| Formula | Symmetry | Case | Theory | Mean surface energy [J/m²] | Mean tensile surface stress averaged over directions [N/m] |
|---|---|---|---|---|---|
| (11$\bar{2}$1)-oriented hexagonal B2 La1 Ru3 surface | P6/mmm, No. 191 | terminated by LaRu$_{2}$B$_{2}$ over Ru and, on the other side, terminated by Ru over LaRu$_{2}$B$_{2}$ | DFT (r2SCAN) | 1.94 | 1.8 |